## B3Pb3Sc in R3m
PBEsol results
volume: 23 Å³/atom

## Nb2W2Mo in C2/m, -1% biaxial strain in the (001) plane
rSCAN results
density of states within about 0.2 eV of the Fermi level: 0.492 states/eV per atom